Relaxed structures from a DFT study of Al on Si's site at the Si core of the Frank partial of vacancy type in SiC (P63mc)

They can include metastable forms and reference structures, such as a clean host or a free molecule. Learned potentials proposed many of the starting structures, and made any amorphous part.

The defect in the dipole's cell (AlC360Si359, net moment 1 μB), relaxed in r2SCAN:
720
Lattice="15.9459 -19.0004 0.0069 16.0182 19.0004 0.1043 0 0 12.3107" pbc="T T T"
Si 21.264 -10.884 0.046
C 15.933 -9.076 0.034
Si 14.175 -8.368 0.027
Si 19.47 -8.438 0.048
C 14.191 -6.49 0.049
C 21.251 -8.994 0.052
Si 24.797 -8.033 0.067
C 19.474 -6.552 0.065
Si 15.976 -5.932 0.063
Si 21.228 -5.873 0.072
C 16.023 -4.062 0.091
C 21.235 -4.013 0.086
C 10.706 -3.708 0.064
Si 17.785 -3.441 0.093
Si 12.545 -3.336 0.094
Si 22.969 -3.341 0.095
C 17.86 -1.567 0.119
C 23.069 -1.481 0.13
Si 16.122 -0.936 0.135
Si 21.3 -0.935 0.121
C 28.146 -0.335 0.13
C 21.228 0.901 0.113
Si 19.507 1.548 0.123
C 8.987 2.865 0.118
C 24.69 3.131 0.109
C 14.289 3.41 0.147
C 19.486 3.42 0.113
Si 10.731 3.747 0.147
Si 21.247 3.98 0.101
Si 16.027 4.057 0.131
C 10.687 5.606 0.112
Si 7.117 5.747 0.068
C 21.275 5.843 0.089
C 16.008 5.93 0.11
Si 12.455 6.377 0.112
Si 17.768 6.57 0.102
C 7.127 7.656 0.067
C 12.466 8.256 0.095
C 17.767 8.462 0.088
Si 10.658 8.686 0.088
Si 15.99 9.078 0.089
C 10.661 10.569 0.072
C 12.687 -1.511 0.17
Si 10.977 -0.869 0.224
C 16.116 0.929 0.158
Si 14.382 1.55 0.186
C 11.04 0.919 0.282
Si 24.321 1.354 0.3
Si 9.221 1.024 0.393
Si 6.357 0.23 1.228
C 7.997 -3.319 1.411
Si 4.46 -2.307 1.43
C 4.496 -0.358 1.358
C 16.788 -16.755 1.49
C 18.619 -14.201 1.529
C 13.234 -14.039 1.521
Si 15.032 -13.49 1.528
C 9.73 -11.094 1.533
Si 13.285 -10.823 1.546
C 7.944 -8.386 1.51
Si 11.512 -8.148 1.545
C 6.164 -5.675 1.484
Si 7.969 -5.225 1.469
C 2.632 -2.904 1.462
Si 0.809 0.32 1.457
C 6.35 2.285 1.484
Si 2.668 2.877 1.482
Si 20.407 -13.518 1.553
C 15.041 -11.572 1.551
C 20.401 -11.588 1.577
Si 18.607 -10.998 1.566
C 18.596 -9.099 1.582
C 13.263 -8.931 1.56
C 23.925 -8.744 1.605
Si 16.827 -8.459 1.578
Si 22.117 -8.308 1.598
C 16.839 -6.57 1.599
C 22.115 -6.441 1.609
C 11.516 -6.266 1.559
Si 18.604 -5.941 1.607
Si 13.335 -5.833 1.59
Si 23.866 -5.72 1.614
C 18.637 -4.068 1.628
C 13.393 -3.984 1.629
C 23.845 -3.906 1.619
Si 15.176 -3.419 1.635
Si 20.385 -3.41 1.631
Si 9.815 -3.011 1.606
Si 25.491 -2.976 1.611
C 29.126 -2.953 1.608
Si 24.209 -1.118 1.605
C 30.931 -0.313 1.594
C 25.329 0.417 1.568
Si 27.245 0.504 1.593
Si 22.18 1.521 1.6
C 27.375 2.513 1.607
Si 29.194 3.023 1.61
Si 8.037 3.308 1.632
C 22.086 3.372 1.644
Si 23.869 3.826 1.637
C 8.029 5.219 1.619
C 23.93 5.663 1.634
C 18.64 5.929 1.641
Si 25.753 6.011 1.628
Si 9.776 6.099 1.644
Si 15.123 6.537 1.647
Si 20.416 6.502 1.633
C 9.797 7.983 1.629
Si 7.982 8.376 1.608
C 15.121 8.423 1.631
C 20.418 8.386 1.622
Si 23.992 8.724 1.623
Si 13.327 8.944 1.631
Si 18.655 9.074 1.623
C 13.317 10.844 1.615
C 18.642 10.973 1.611
Si 11.508 11.306 1.608
Si 22.201 11.415 1.609
Si 16.859 11.63 1.611
C 11.493 13.228 1.597
C 16.844 13.552 1.598
Si 13.225 14.084 1.604
Si 18.641 14.171 1.589
Si 14.986 16.745 1.588
C 15.269 -1.555 1.674
C 20.463 -1.55 1.661
Si 13.543 -0.916 1.706
Si 18.714 -0.939 1.662
C 13.563 0.926 1.736
C 18.698 0.927 1.678
Si 16.957 1.562 1.69
C 11.676 3.322 1.697
C 16.894 3.438 1.669
Si 13.406 3.991 1.683
Si 18.641 4.053 1.656
C 13.369 5.842 1.654
C 9.947 -1.179 1.793
Si 11.824 1.507 1.795
C 8.762 -0.07 2.042
C 7.283 -0.562 2.613
Si 7.181 -2.511 2.906
Si 3.573 0.304 2.934
C 14.051 -16.695 3.038
Si 15.88 -16.099 3.036
Si 8.846 -7.848 3.049
C 8.831 -5.95 3.025
Si 5.313 -4.949 3.016
C 5.347 -3.004 2.978
C 1.732 -0.327 2.981
C 3.59 2.236 3.012
Si 5.406 2.908 3.033
C 15.916 -14.174 3.062
Si 17.715 -13.557 3.072
Si 12.384 -13.3 3.065
C 17.717 -11.638 3.099
C 12.382 -11.386 3.081
Si 15.942 -10.971 3.094
Si 21.264 -10.886 3.125
Si 10.636 -10.567 3.073
C 15.933 -9.076 3.111
C 21.251 -8.998 3.132
C 10.599 -8.677 3.079
Si 14.176 -8.367 3.105
Si 19.471 -8.437 3.126
Si 24.799 -8.043 3.149
C 14.192 -6.49 3.126
C 19.478 -6.549 3.143
Si 15.977 -5.932 3.14
Si 21.233 -5.869 3.149
Si 10.658 -5.572 3.098
Si 26.522 -5.264 3.149
C 10.706 -3.708 3.142
C 26.495 -3.331 3.148
Si 28.175 -2.339 3.141
C 28.104 -0.276 3.137
Si 29.986 0.349 3.128
Si 24.605 1.233 3.136
C 5.384 4.871 3.084
Si 7.118 5.747 3.145
C 7.127 7.655 3.144
C 10.664 10.565 3.149
C 21.303 10.847 3.149
Si 19.538 11.585 3.147
C 14.151 13.487 3.143
C 19.53 13.505 3.13
Si 15.933 14.182 3.137
C 15.913 16.11 3.125
Si 17.736 16.747 3.106
C 24.802 -6.174 3.151
C 16.024 -4.061 3.169
C 21.25 -4.002 3.162
Si 17.786 -3.439 3.17
Si 12.544 -3.337 3.172
Si 22.992 -3.325 3.154
C 17.86 -1.566 3.197
C 12.685 -1.511 3.247
C 23.162 -1.425 3.156
Si 16.123 -0.936 3.212
Si 21.366 -0.91 3.18
C 16.124 0.929 3.231
C 21.341 0.923 3.203
Si 19.572 1.55 3.207
C 8.987 2.865 3.196
C 24.701 3.078 3.153
Si 26.559 3.32 3.152
C 14.291 3.41 3.223
C 19.494 3.42 3.195
Si 10.731 3.747 3.225
Si 21.25 3.983 3.189
Si 16.029 4.056 3.206
C 26.601 5.245 3.162
C 10.687 5.606 3.19
C 21.276 5.848 3.176
C 16.008 5.929 3.187
Si 23.071 6.338 3.167
Si 12.456 6.376 3.189
Si 17.769 6.569 3.178
C 23.074 8.21 3.163
C 12.468 8.254 3.173
C 17.767 8.461 3.164
Si 10.66 8.683 3.165
Si 21.319 8.957 3.16
Si 15.991 9.076 3.166
C 15.975 10.978 3.153
Si 14.176 11.55 3.153
Si 10.975 -0.869 3.301
Si 14.387 1.55 3.261
C 11.039 0.919 3.359
Si 9.22 1.024 3.471
Si 6.357 0.23 4.306
C 4.498 -0.358 4.436
Si 7.969 -5.225 4.547
C 7.997 -3.319 4.489
C 2.634 -2.905 4.54
Si 4.461 -2.307 4.508
Si 0.801 0.321 4.532
C 16.788 -16.755 4.569
C 18.619 -14.202 4.607
C 13.237 -14.038 4.599
Si 15.034 -13.489 4.605
Si 20.407 -13.519 4.631
C 15.042 -11.571 4.628
C 9.73 -11.098 4.609
Si 18.607 -10.998 4.644
Si 13.285 -10.824 4.624
C 13.263 -8.932 4.637
C 7.945 -8.384 4.588
Si 11.512 -8.147 4.623
C 11.516 -6.265 4.637
C 6.164 -5.675 4.562
C 25.366 0.42 4.642
C 6.35 2.285 4.562
Si 2.668 2.877 4.561
C 20.401 -11.589 4.656
C 18.596 -9.098 4.66
C 23.924 -8.749 4.685
Si 16.828 -8.459 4.656
Si 22.117 -8.308 4.675
C 16.841 -6.569 4.676
C 22.116 -6.44 4.686
Si 18.607 -5.938 4.684
Si 13.335 -5.833 4.667
Si 23.866 -5.716 4.688
C 18.643 -4.064 4.703
C 13.392 -3.984 4.706
C 23.844 -3.896 4.692
Si 15.175 -3.419 4.712
Si 20.394 -3.402 4.702
Si 9.815 -3.011 4.684
Si 25.497 -2.979 4.69
C 29.119 -2.941 4.68
C 15.266 -1.555 4.748
C 20.491 -1.538 4.717
Si 24.235 -1.104 4.684
Si 18.73 -0.938 4.729
C 30.911 -0.311 4.662
Si 27.252 0.514 4.667
C 18.714 0.927 4.745
C 27.381 2.519 4.687
Si 29.198 3.026 4.687
Si 8.037 3.308 4.71
C 16.893 3.438 4.745
C 22.097 3.352 4.73
Si 23.879 3.796 4.698
Si 18.638 4.053 4.732
C 8.029 5.219 4.697
C 23.934 5.645 4.695
C 13.37 5.841 4.731
C 18.638 5.93 4.718
Si 25.754 6.003 4.704
Si 9.776 6.099 4.722
Si 15.124 6.536 4.724
Si 20.411 6.509 4.709
C 9.797 7.983 4.707
Si 7.982 8.373 4.686
C 15.122 8.422 4.708
C 20.415 8.391 4.699
Si 23.993 8.728 4.7
Si 13.328 8.941 4.708
Si 18.654 9.076 4.701
C 13.319 10.84 4.693
C 18.642 10.974 4.689
Si 11.511 11.3 4.689
Si 22.201 11.415 4.686
Si 16.859 11.63 4.689
C 11.497 13.217 4.683
C 16.845 13.551 4.676
Si 13.223 14.083 4.68
Si 18.641 14.171 4.667
Si 14.982 16.749 4.663
Si 13.541 -0.915 4.781
C 13.562 0.926 4.809
Si 22.222 1.498 4.812
Si 16.966 1.562 4.759
C 11.676 3.322 4.774
Si 13.407 3.99 4.759
C 9.946 -1.179 4.87
Si 11.824 1.508 4.871
C 8.762 -0.07 5.12
C 7.283 -0.562 5.691
Si 7.181 -2.511 5.984
Si 3.573 0.304 6.01
C 14.048 -16.695 6.117
Si 15.878 -16.1 6.115
C 15.915 -14.175 6.14
Si 17.714 -13.558 6.15
Si 12.382 -13.299 6.142
Si 10.636 -10.568 6.15
Si 8.846 -7.848 6.127
C 8.831 -5.95 6.104
Si 5.313 -4.949 6.094
C 5.348 -3.005 6.056
C 1.731 -0.328 6.055
Si 24.506 1.254 6.077
C 3.589 2.236 6.09
Si 5.406 2.908 6.111
C 17.717 -11.639 6.176
C 12.383 -11.385 6.159
Si 15.941 -10.971 6.172
Si 21.264 -10.886 6.203
C 15.933 -9.076 6.189
C 21.25 -8.999 6.209
C 10.599 -8.677 6.156
Si 14.175 -8.368 6.182
Si 19.471 -8.437 6.204
Si 24.799 -8.043 6.225
C 14.191 -6.49 6.203
C 19.477 -6.549 6.221
C 24.802 -6.174 6.225
Si 15.977 -5.932 6.217
Si 21.233 -5.869 6.224
Si 10.658 -5.572 6.175
Si 26.521 -5.264 6.229
C 16.023 -4.061 6.245
C 21.247 -4.002 6.236
C 10.706 -3.708 6.22
Si 17.785 -3.44 6.243
Si 12.544 -3.336 6.249
Si 22.988 -3.322 6.228
C 26.493 -3.333 6.229
Si 28.17 -2.339 6.218
C 23.149 -1.423 6.223
C 28.088 -0.276 6.202
Si 29.979 0.349 6.204
C 24.702 3.088 6.226
Si 26.55 3.32 6.231
C 5.384 4.871 6.162
C 26.602 5.246 6.239
Si 7.118 5.747 6.224
C 21.272 5.854 6.246
Si 23.07 6.336 6.232
C 7.127 7.655 6.223
C 23.074 8.208 6.235
C 17.767 8.462 6.242
Si 10.66 8.683 6.244
Si 21.319 8.956 6.236
Si 15.991 9.076 6.244
C 10.664 10.565 6.23
C 21.303 10.846 6.227
C 15.975 10.978 6.231
Si 14.175 11.549 6.229
Si 19.538 11.585 6.225
C 14.151 13.487 6.218
C 19.53 13.505 6.208
Si 15.933 14.182 6.213
C 15.913 16.11 6.199
Si 17.735 16.747 6.182
C 17.858 -1.566 6.26
C 12.685 -1.511 6.324
Si 16.121 -0.936 6.282
Si 21.349 -0.914 6.263
C 16.12 0.93 6.299
C 21.273 0.917 6.323
Si 14.385 1.551 6.333
Si 19.535 1.55 6.297
C 8.987 2.865 6.273
C 14.29 3.41 6.3
C 19.485 3.422 6.272
Si 10.731 3.747 6.302
Si 21.24 3.993 6.259
Si 16.028 4.056 6.283
C 10.687 5.606 6.268
C 16.008 5.93 6.264
Si 12.456 6.376 6.267
Si 17.768 6.57 6.255
C 12.468 8.254 6.251
Si 10.976 -0.869 6.379
C 11.039 0.919 6.436
Si 9.22 1.024 6.548
Si 6.357 0.23 7.384
C 4.497 -0.358 7.514
C 16.786 -16.756 7.647
C 6.164 -5.675 7.64
Si 7.969 -5.225 7.625
C 7.997 -3.319 7.567
C 2.632 -2.905 7.617
Si 4.46 -2.307 7.585
Si 0.805 0.32 7.605
C 6.35 2.285 7.64
Si 2.667 2.877 7.639
C 18.619 -14.202 7.685
C 13.231 -14.041 7.677
Si 15.03 -13.491 7.683
Si 20.407 -13.519 7.709
C 15.04 -11.573 7.706
C 20.401 -11.588 7.734
C 9.729 -11.095 7.685
Si 18.607 -10.999 7.722
Si 13.284 -10.824 7.701
C 18.596 -9.099 7.737
C 13.263 -8.932 7.715
Si 16.826 -8.46 7.733
C 7.943 -8.387 7.666
Si 11.511 -8.148 7.701
C 11.516 -6.266 7.715
Si 13.335 -5.833 7.744
C 29.122 -2.952 7.75
C 30.922 -0.314 7.728
C 25.257 0.443 7.714
Si 27.201 0.512 7.736
Si 18.641 14.171 7.744
Si 14.983 16.744 7.736
C 23.924 -8.745 7.764
Si 22.116 -8.308 7.752
C 16.838 -6.571 7.754
C 22.114 -6.441 7.762
Si 18.603 -5.942 7.761
Si 23.865 -5.718 7.761
C 18.634 -4.07 7.779
C 13.393 -3.984 7.784
C 23.841 -3.904 7.761
Si 15.176 -3.419 7.788
Si 20.38 -3.414 7.774
Si 9.815 -3.011 7.762
Si 25.487 -2.972 7.767
C 15.269 -1.554 7.824
C 20.452 -1.555 7.778
Si 24.197 -1.116 7.761
Si 18.704 -0.939 7.799
C 18.67 0.926 7.823
Si 16.94 1.562 7.836
C 27.366 2.511 7.765
Si 29.186 3.02 7.763
Si 8.037 3.308 7.788
C 16.888 3.439 7.823
C 22.073 3.381 7.799
Si 23.864 3.821 7.753
Si 13.406 3.991 7.836
Si 18.634 4.056 7.811
C 8.029 5.219 7.775
C 23.927 5.661 7.763
C 13.369 5.842 7.809
C 18.638 5.931 7.796
Si 25.751 6.008 7.777
Si 9.776 6.099 7.8
Si 15.123 6.537 7.801
Si 20.413 6.505 7.788
C 9.797 7.983 7.785
Si 7.982 8.376 7.765
C 15.121 8.423 7.786
C 20.417 8.388 7.778
Si 23.992 8.723 7.776
Si 13.327 8.943 7.786
Si 18.654 9.075 7.779
C 13.317 10.844 7.771
C 18.642 10.974 7.766
Si 11.508 11.306 7.77
Si 22.201 11.415 7.764
Si 16.859 11.63 7.767
C 11.493 13.227 7.767
C 16.844 13.552 7.753
Si 13.223 14.084 7.755
C 9.947 -1.179 7.948
Si 13.543 -0.915 7.858
C 13.562 0.927 7.885
Si 11.824 1.508 7.947
Si 22.118 1.532 7.895
C 11.676 3.322 7.852
C 8.763 -0.069 8.198
C 7.283 -0.561 8.769
Si 24.284 1.354 9.041
C 5.347 -3.005 9.134
Si 7.181 -2.511 9.061
C 1.728 -0.327 9.133
Si 3.572 0.304 9.088
C 14.036 -16.7 9.196
Si 15.874 -16.102 9.193
C 15.912 -14.176 9.218
Si 17.713 -13.559 9.227
Si 12.376 -13.298 9.217
C 12.382 -11.384 9.237
Si 15.941 -10.972 9.249
Si 10.634 -10.57 9.228
C 10.598 -8.678 9.234
Si 8.845 -7.85 9.204
C 8.831 -5.951 9.181
Si 5.313 -4.949 9.172
C 28.114 -0.333 9.205
C 3.589 2.236 9.167
Si 5.406 2.908 9.188
C 5.384 4.871 9.24
C 17.716 -11.64 9.254
Si 21.264 -10.884 9.281
C 15.932 -9.077 9.266
C 21.251 -8.994 9.288
Si 14.175 -8.368 9.26
Si 19.469 -8.439 9.282
Si 24.797 -8.033 9.306
C 19.474 -6.553 9.299
C 14.191 -6.49 9.281
C 24.798 -6.158 9.307
Si 15.976 -5.932 9.295
Si 21.227 -5.874 9.302
Si 10.658 -5.572 9.253
Si 26.515 -5.242 9.313
C 16.022 -4.062 9.323
C 21.234 -4.014 9.312
C 10.706 -3.708 9.297
Si 17.784 -3.442 9.323
Si 12.545 -3.336 9.327
Si 22.967 -3.339 9.288
C 26.481 -3.295 9.314
Si 28.178 -2.331 9.28
C 17.856 -1.568 9.343
C 23.064 -1.478 9.255
Si 21.293 -0.937 9.314
Si 29.989 0.336 9.26
C 24.683 3.124 9.275
Si 26.527 3.33 9.296
Si 21.241 3.986 9.343
C 26.594 5.252 9.311
C 10.687 5.606 9.346
Si 7.117 5.747 9.301
C 21.272 5.847 9.333
C 16.007 5.931 9.343
Si 23.072 6.326 9.316
Si 12.456 6.377 9.345
Si 17.767 6.571 9.334
C 7.126 7.655 9.301
C 23.075 8.202 9.316
C 12.466 8.256 9.328
C 17.767 8.463 9.32
Si 10.658 8.686 9.322
Si 21.32 8.955 9.315
Si 15.99 9.078 9.322
C 10.661 10.569 9.307
C 21.303 10.845 9.305
C 15.974 10.98 9.308
Si 14.175 11.553 9.308
Si 19.538 11.584 9.303
C 14.151 13.492 9.297
C 19.53 13.504 9.286
Si 15.932 14.183 9.291
C 15.911 16.112 9.277
Si 17.734 16.747 9.259
C 12.687 -1.511 9.402
Si 16.119 -0.936 9.363
C 16.109 0.93 9.381
C 21.199 0.899 9.373
Si 19.487 1.55 9.368
Si 14.378 1.551 9.414
C 8.987 2.865 9.351
C 14.287 3.411 9.379
C 19.481 3.421 9.352
Si 10.731 3.747 9.38
Si 16.025 4.058 9.362
Si 10.977 -0.869 9.457
C 11.041 0.919 9.514
Si 9.221 1.024 9.626
Si 6.357 0.23 10.462
C 7.998 -3.319 10.644
C 4.497 -0.358 10.591
C 16.786 -16.756 10.723
C 7.943 -8.388 10.743
C 6.164 -5.676 10.718
Si 7.969 -5.225 10.702
C 2.632 -2.904 10.694
Si 4.46 -2.307 10.663
Si 0.8 0.32 10.685
C 6.35 2.285 10.717
Si 2.667 2.876 10.715
C 18.618 -14.202 10.762
C 13.232 -14.034 10.755
Si 15.032 -13.489 10.761
Si 20.407 -13.519 10.786
C 15.041 -11.572 10.784
C 20.401 -11.589 10.811
C 9.726 -11.101 10.764
Si 18.606 -10.999 10.799
Si 13.284 -10.823 10.779
C 18.595 -9.1 10.815
C 13.263 -8.931 10.793
C 23.924 -8.743 10.84
Si 16.826 -8.46 10.811
Si 22.121 -8.298 10.831
Si 11.512 -8.147 10.778
C 16.837 -6.571 10.832
C 22.122 -6.424 10.841
C 11.516 -6.266 10.792
Si 18.602 -5.942 10.839
Si 13.335 -5.833 10.822
Si 23.874 -5.679 10.842
C 23.851 -3.838 10.846
Si 9.816 -3.011 10.84
Si 25.486 -2.852 10.844
C 29.118 -2.935 10.832
Si 23.929 -1.048 10.846
C 30.91 -0.313 10.813
Al 27.503 0.573 10.831
C 23.92 0.779 10.839
C 27.322 2.58 10.844
Si 29.178 3.036 10.842
Si 7.981 8.377 10.842
C 13.317 10.845 10.849
C 18.642 10.974 10.844
Si 11.509 11.308 10.844
Si 22.201 11.414 10.842
Si 16.859 11.631 10.844
C 11.495 13.228 10.837
C 16.844 13.552 10.831
Si 13.222 14.092 10.834
Si 18.641 14.171 10.822
Si 14.981 16.747 10.816
C 18.633 -4.07 10.859
C 13.393 -3.984 10.862
Si 15.176 -3.419 10.868
Si 20.382 -3.417 10.858
C 15.27 -1.554 10.905
C 20.459 -1.557 10.874
Si 13.544 -0.915 10.938
Si 18.704 -0.942 10.886
C 18.657 0.923 10.906
Si 22.088 1.45 10.885
Si 16.932 1.561 10.919
Si 8.037 3.308 10.865
C 11.676 3.322 10.93
C 22.096 3.311 10.874
C 16.885 3.439 10.902
Si 23.877 3.782 10.851
Si 13.406 3.991 10.916
Si 18.631 4.057 10.889
C 8.029 5.219 10.852
C 23.926 5.634 10.854
C 13.369 5.843 10.887
C 18.637 5.932 10.875
Si 25.748 6 10.858
Si 9.776 6.099 10.877
Si 15.123 6.537 10.88
Si 20.412 6.508 10.867
C 9.796 7.984 10.862
C 15.121 8.424 10.864
C 20.416 8.39 10.856
Si 23.992 8.722 10.855
Si 13.327 8.944 10.864
Si 18.654 9.076 10.857
C 9.948 -1.179 11.026
C 13.563 0.927 10.968
Si 11.824 1.508 11.028
C 8.763 -0.069 11.275
C 7.283 -0.562 11.846
Si 7.181 -2.511 12.139
Si 5.313 -4.949 12.249
C 5.347 -3.004 12.211
C 1.728 -0.327 12.211
Si 3.572 0.304 12.165
C 3.589 2.236 12.244
C 14.04 -16.699 12.269
Si 15.876 -16.101 12.268
C 15.914 -14.175 12.295
Si 17.713 -13.558 12.305
Si 12.378 -13.296 12.299
C 17.716 -11.639 12.332
C 12.383 -11.383 12.314
Si 15.941 -10.971 12.327
Si 10.635 -10.569 12.305
C 10.598 -8.678 12.311
Si 8.845 -7.85 12.282
C 8.831 -5.95 12.258
Si 10.658 -5.572 12.331
Si 5.406 2.908 12.266
C 5.384 4.871 12.317
Si 17.734 16.748 12.337
C 24.799 -6.158 12.378
Si 26.516 -5.242 12.374
C 26.485 -3.293 12.371
Si 28.187 -2.332 12.387
Si 30.002 0.335 12.38
Si 26.535 3.335 12.396
C 26.597 5.256 12.402
Si 23.073 6.327 12.395
C 23.075 8.202 12.394
Si 21.32 8.954 12.393
C 21.304 10.845 12.382
C 15.974 10.98 12.386
Si 14.175 11.553 12.385
Si 19.538 11.584 12.38
C 14.151 13.492 12.374
C 19.53 13.505 12.364
Si 15.932 14.184 12.369
C 15.911 16.112 12.356
